{"formula": "orthorhombic Ag2GeSiTe4", "sg": "Fmm2, orthorhombic", "case": "+1% [001] uniaxial strain", "xc": "r2SCAN", "calculated Eg [eV]": 0.20}